DFT results

Compound  System  Functional  Remark  Result
gas-phase ligand exchange Ru(C2H5)Cp(CO)2 + BH3 → RuHCp(CO)2 + BH2CH2CH3  -  r2SCAN-D4//ωB97X-D3(BJ)  not checked against measurements; part of the path wasn't followed, so the barrier may be higher  enthalpic barrier at 298 K from infinitely separated reactants along the singlet reaction path 73.2 kJ mol⁻¹
gas-phase reaction HfMe4 + NH3 → HfMe3(NH2) + CH4  -  PBE0-D3(BJ)  not checked against measurements; the barrier from the reactants' complex may be much higher  Δ‡H (one step, 298 K, from separated reactants) 26.7 kJ mol⁻¹; entropy change from separated reactants to the transition state of one step (298 K, 1 bar) -143 J/(mol K)
gas-phase reaction Ru(EtCp)(dmpd) + H2 → Ru(EtCp)H + Hdmpd  dmpd: 2,4-dimethylpentadienyl  CCSD(T)//PBE0-D3(BJ)  not checked against measurements; the saddle lies below the separated products; oxidative addition wasn't searched  Δ‡H (one step, 298 K, from separated reactants) 201.0 kJ mol⁻¹
the gas-phase ligand exchange TaF5 + SiH2Cl2 → TaHF4 + SiHCl2F  -  PBE0-D3(BJ)//ωB97X-D3(BJ)  not checked against measurements  enthalpic barrier at 298 K from infinitely separated reactants along the singlet reaction path 59.4 kJ mol⁻¹
the gas-phase reaction SeH(CF3) → Se + CHF3  -  CCSD(T)//ωB97M-V  not checked against measurements; the products need a change of spin  enthalpy of activation at 298 K (one step) 260.9 kJ mol⁻¹
gas-phase reaction IrO2 → Ir + O2  -  ωB97M-V//PBE0-D3(BJ)  this method missed its lab check on main-group barriers; spin-contaminated  activation enthalpy at 298 K (one step) 437.0 kJ mol⁻¹
the gas-phase reaction Ti(NMe2)3(OtBu) → Ti(NMe2)3(OH) + Me2C=CH2  -  PBE0-D3(BJ)//ωB97M-V  not checked against measurements  enthalpy of activation at 298 K (one step) 240.8 kJ mol⁻¹
the gas-phase reaction SeEt2 + HF → SeEtF + C2H6  -  CCSD(T)//PBE0-D3(BJ)  not checked against measurements; the barrier from the reactants' complex may be much higher  Δ‡H (one step, 298 K, from separated reactants) 312.1 kJ mol⁻¹
gas-phase reaction PEt3 + NH3 → PEt2(NH2) + C2H6  -  ωB97M(2)//PBE0-D3(BJ)  not checked against measurements; the barrier from the reactants' complex may be much higher  Δ‡H (one step, 298 K, from separated reactants) 291.6 kJ mol⁻¹
gas-phase reaction Pb(OEt)4 → PbH(OEt)3 + MeCHO  -  ωB97M-V//PBE0-D3(BJ)  not checked against measurements  enthalpy of activation at 298 K (one step) 180.3 kJ mol⁻¹; one-step free-energy barrier, ΔG‡, at T = 298 K and p = 1 bar 184 kJ mol⁻¹; one-step free-energy barrier, ΔG‡, at T = 500 K and p = 1 bar 185 kJ mol⁻¹; one-step free-energy barrier, ΔG‡, at T = 700 K and p = 1 bar 186 kJ mol⁻¹
the gas-phase reaction SeH(OEt) → SeH(OH) + C2H4  -  r2SCAN-D4//PBE0-D3(BJ)  not checked against measurements  enthalpy of activation at 298 K (one step) 214.4 kJ mol⁻¹
the gas-phase reaction Sb(NMe2)3 → SbH(NMe2)2 + MeN=CH2  -  ωB97M-V//PBE0-D3(BJ) in PySCF  not checked against measurements  enthalpy of activation at 298 K (one step) 252.0 kJ mol⁻¹
gas-phase reaction Hf(CH3O)(MeCp)2(CH3) + cyclo[NHSiH2NHSiH2] → Hf(cyclo[NSiH2NHSiH2])(MeCp)2(CH3) + CH3OH  second reactant: a molecular model of a silazane ring of two Si; surface modeled: silicon nitride  ωB97M-V//ωB97X-D3(BJ)  not checked against measurements; a structure keeps a stray imaginary mode; part of the path wasn't followed, so the barrier may be higher  enthalpic barrier at 298 K from infinitely separated reactants along the singlet reaction path 42.3 kJ mol⁻¹
the gas-phase reaction AlMe2(OiPr) → AlMe2(OH) + propene  -  PBE0-D3(BJ)  not checked against measurements  enthalpy of activation at 298 K (one step) 257.6 kJ mol⁻¹; Δ‡S (one step, 298 K, 1 bar) 5 J/(mol K)
gas-phase reaction SiMe3(NEt2) + HF → SiMe3F + HNEt2  -  CCSD(T)//PBE0-D3(BJ)  not checked against measurements; the barrier from the reactants' complex may be much higher  Δ‡H (one step, 298 K, from separated reactants) 20.5 kJ mol⁻¹
gas-phase reaction Rh(dmap)3 + H2 → RhH(dmap)2 + Hdmap  dmap: 1-dimethylamino-2-propoxo  ωB97M-V//PBE0-D3(BJ)  not checked against measurements; oxidative addition wasn't searched  Δ‡H (one step, 298 K, from separated reactants) 77.2 kJ mol⁻¹; ΔG‡ (298 K, 1 bar), one step, relative to separated reactants 105 kJ mol⁻¹; ΔG‡ (500 K, 1 bar), one step, relative to separated reactants 128 kJ mol⁻¹; ΔG‡ (700 K, 1 bar), one step, relative to separated reactants 152 kJ mol⁻¹